| compound | case | functional | remark | E_form (E_F = electrode Fermi level, μ referenced to molecular O₂) [eV] | E_scav(O), this site → interstitial in the electrode interior (negative = exothermic) [eV] | ΔE(O: this site → nearer interface), negative if favorable [eV] |
|---|---|---|---|---|---|---|
| O vacancy in a stack of orthorhombic Hf0.5Zr0.5O2 between W(001) electrodes | interface 2, 9.0 Å between the site and the outermost electrode plane, in o-phase Hf₀.₅Zr₀.₅O₂, nearest neighbours 1 Hf and 2 Zr, 7.5·10¹³ cm⁻² | LAK | one site in one model; a lone defect's would differ; not checked against measurements | 6.39 | 6.39 | 1.47 |